Computed values

Calculations on (0001)-oriented wurtzite AlN between shorted (111)-oriented platinum electrodes (8 cation planes thick, fcc Pt strained to fit the film, abrupt single-domain model, with 1/3 N removed for each outermost cation at its top interface, polarized away from the top interface) with PBEsol on r2SCAN+rVV10 geometries (remark: not checked against measurements; an electrode reconstructed; an electrode reconstructed in the reference capacitor; includes any change in the interface's reconstruction) yield an energy change from the stoichiometric interface (relative to N2 at 0 K, uncorrected) of 1.75 eV per N removed.